First-principles data

| crystal | system | theory | distance from the Na atom to its nearest neighbour, O (charge 0) [Å] | displacement of the Na atom from the lattice site (charge 0) [Å] |
|---|---|---|---|---|
| YAG (Al5Y3O12) | Na(Y) center | HSE | 2.32 | 0.11 |